Computed values

Q: What does rev-vdW-DF2 give for 1T-MoS2 (P-3m1)?
A: The theoretical density is 5.03 g/cm³, the energy above the convex hull of competing phases is 269 meV atom⁻¹ and the DOS at the Fermi level is 0.42 per eV per atom.
When MoS2 (hexagonal, molybdenite, P63/mmc) is measured, the density is 5.06 g/cm³ (288 K).